Calculated properties

We ran r2SCAN ΔSCF on r2SCAN+rVV10 geometries on a surface Rh atom (bonded to 9 Rh, and to Cl of the adsorbate; level with the adsorbate-free surface's top heavy atom; one of 6 alike) beside the adsorbed product of the step TiCl3* → TiCl2* + Cl* (earlier: TiCl4 dissociates at its bond to Cl) on bare Rh(111) surface (surface coverage 1.01 nm⁻²) (remark: its lab check passed, but had no case like this; the product may have lower forms) and found that its Rh 3d5/2 BE (vs. EF, one-point calibration to experiment) is 306.89 eV, its Rh 3d5/2 binding energy shift relative to the substrate peak is -0.33 eV, its initial-state component of the Rh 3d5/2 binding energy shift with respect to the substrate line is -0.39 eV and its final-state term of ΔEB(Rh 3d5/2) relative to the substrate peak is 0.06 eV.